Cs$_{2}$MgGeBr$_{6}$ [P6$_{3}$mc] was studied in at 0 K, r²SCAN+rVV10, where its largest clamped Pockels coefficient r equals 10.59 pm/V, its largest clamped n³r equals 72.4 pm/V and its clamped n³r over the permittivity along the field in the best direction equals 4.96 pm/V.

KNaTi$_{2}$O$_{5}$ [Cm] was studied in at 0 K, r²SCAN, where its largest clamped Pockels coefficient r equals 1.31 pm/V, its largest clamped n³r equals 9.0 pm/V and its clamped n³r over the permittivity along the field in the best direction equals 1.08 pm/V.